Calculated properties

Q: What does HSE06 hybrid DFT give for AgCuZnSiSe4 (#82)?
A: The net moment is 0.00 μB per atom.

Task: estimate the r²SCAN+U+rVV10 result for MoO3 (#130).
Answer: net moment 0.00 μB per atom

Q: What does r2SCAN meta-GGA give for LiThPtIn (F-43m)?
A: The net moment is 0.00 μB per atom.

Q: What does r2SCAN meta-GGA give for SrRuSi (#198)?
A: The net moment is 0.00 μB per atom.

Task: estimate the r2SCAN meta-GGA result for Ti3Ge2Si (#62).
Answer: net moment 0.00 μB per atom

Task: estimate the r²SCANh result for SrCu16In8B7HSe31 (#1).
Answer: net moment 0.00 μB per atom

Q: What does r²SCAN+rVV10 give for Li10Ca4CdSi5S20 (I222)?
A: The net moment is 0.00 μB per atom.

Task: estimate the r²SCAN+rVV10 result for Sc6GeS3 (#11).
Answer: net moment 0.00 μB per atom

Task: estimate the r2SCAN meta-GGA result for YAl3O6 (#15).
Answer: net moment 0.00 μB per atom

Task: estimate the r2SCAN meta-GGA result for Pt5Ag2In (P4/mmm).
Answer: net moment 0.00 μB per atom

Q: What does r²SCAN+rVV10 give for Na2SiTeSe2 (#36)?
A: The net moment is 0.00 μB per atom.

Task: estimate the r²SCAN+D4 result for Al4Sb2Te3 (#44).
Answer: net moment 0.00 μB per atom